Simulation summary

amorphous gallium-zinc oxide (1:5 Ga:Zn), O vacancy (charge +1; the missing O was bonded to 4 Zn; nearest metals Zn at 2.0 Å, Zn at 2.0 Å, Zn at 2.1 Å, Zn at 2.2 Å and Zn at 2.8 Å) / HSE06 on r2SCAN geometries (remark: not checked against measurements; a learned potential made the glass; it may ionize in a larger cell; this form is never the stable one in HSE06) / overall ESR hyperfine broadening from In, Ga and H nuclei (standard deviation σ) 2.5 mT / rms width of the whole ESR spectrum from In, Ga and H hyperfine coupling with the dominant nucleus omitted 0.8 mT / normalized participation ratio of the spin density (~150-atom cell) 0.115
gaseous GaMeCl, name: chloro(methyl)gallium / r2SCAN-D4//ωB97X-D3(BJ) (remark: not checked against measurements) / IE_v 8.18 eV / adiabatic ionisation energy 7.09 eV / EA (vertical) 1.26 eV / adiabatic electron affinity (AEA) 1.75 eV / anion VDE 2.11 eV